crystal	case	functional	remark	adsorption energy (negative if bound) [eV]
Ta(NMe2)5 adsorbed on Si(111), with one H on each top Si atom	not dissociated, surface concentration 0.87E14 cm-2	RPBE-D3//r2SCAN+rVV10	not checked against measurements	-0.60